a Si vacancy near the interface of nitrided SiO2 on the polar faces of 4H-SiC (3.8 Å into the 4H-SiC from interface 2, the C face, (000-1), of 4H-SiC against nitrided SiO2, at a site bonded to 4 C) was studied in HSE06 hybrid DFT (remark: one site in one model), where its net spin moment (charge state -4) equals 0.00 μB and its shortest distance across the vacancy, C-C (charge state -4) equals 3.29 Å.

zinc substituting for aluminum near the interface of amorphous Al₂O₃ on amorphous InGaZnO₄ (layer: amorphous InGaZnO₄, distance from interface 1: 0.0 Å, bonded atoms: 5 O) was studied in HSE06 hybrid DFT (remark: one site in one model), where its net spin moment (charge state 0) equals 1 μB, its length of the Zn atom's shortest bond, to O (charge state 0) equals 1.864 Å, its intrinsic atomic orbital (IAO) charge of the Zn atom (charge state 0) equals 1.58 e and its largest Hirshfeld spin of one atom, on O (charge state 0) equals 0.69 μB.

a Si vacancy defect near the (001) Si/Al₂O₃ interface (on the Si side, 4.6 Å from interface 1 (Al₂O₃ on the top (001) face of Si), site with 4 Si nearest neighbors) was studied in HSE06 hybrid DFT (remark: one site in one model), where its net spin moment (charge state +1) equals 1 μB, its shortest distance across the vacancy, Si-Si (charge state +1) equals 2.76 Å and its largest Hirshfeld spin of one atom, on Si (charge state +1) equals 0.47 μB.

Within HSE06 hybrid DFT, Si on N's site with added H near the interface of Si3N4 on the polar faces of GaN (at a depth of 3.9 Å in GaN, measured from interface 1 between its Ga face (0001) and Si₃N₄) (remark: one site in one model; its depth differs with its charge) is found to have a net spin moment (charge state +1) of 1 μB and a largest Hirshfeld spin of one atom, on Si (charge state +1) of 0.18 μB.

Within HSE06 hybrid DFT, N on O's site with added F near the interface of amorphous SiO2 on amorphous InGaZnO4 (1.3 Å into the amorphous InGaZnO4 from interface 1) (remark: one site in one model; its depth differs with its charge) is found to have a net spin moment (charge state +5) of 1 μB and a largest Hirshfeld spin of one atom, on N (charge state +5) of 0.44 μB.